compound; space group; case; method; remark; result
Hg3SeTe2; P3m1, no. 156; neutral interstitial O atom, simulation box of 36 atoms; vdW-DF3-opt1; -; calculated HOMO-LUMO gap 0.000 eV
Ga4SnSb2Te; I-42m; Al substituting for Ga, 1 in 16; DFT (LDA); doubtful: the k-points may have missed a band edge, or a crossing of bands; calculated HOMO-LUMO gap 0.023 eV
A-type yttrium sesquioxide; P-3m1, no. 164; Mn on the Y site, substituted fraction x = 1/12; hybrid DFT (HSE06); -; "calculated HOMO-LUMO gap 2.524 eV; net spin magnetization integrated over the cell 4 μ_B; largest local magnetic moment (spin contribution) 3.727 μ_B"
ordered In0.5Ga0.5As0.625Sb0.375; Amm2, no. 38; Pb on the In site (next to 3 As and 1 Sb), doped with 25% lead; DFT (r2SCAN); -; calculated HOMO-LUMO gap 0.000 eV
ordered Ga0.75Al0.25As0.5Sb0.5; Cmm2, no. 35; neutral vacancy on the As sublattice, simulation box of 32 atoms; hybrid DFT (HSE06); -; calculated HOMO-LUMO gap 0.000 eV
KNaLaTaO5; P4/nmm; Mo substituting for Ta, 1 in 4; r2SCAN0; -; "calculated HOMO-LUMO gap 3.523 eV; net spin magnetization integrated over the cell 1 μ_B; largest local magnetic moment (spin contribution) 0.841 μ_B"
ordered InAs0.25Sb0.75; Pm, no. 6; neutral vacancy on the Sb sublattice (site 1 of 3), simulation box of 32 atoms; DFT (r2SCAN); -; calculated HOMO-LUMO gap 0.000 eV
CsO4Br; I4_1/amd, no. 141; neutral vacancy on the Br sublattice, simulation box of 24 atoms; DSH; -; calculated HOMO-LUMO gap 3.887 eV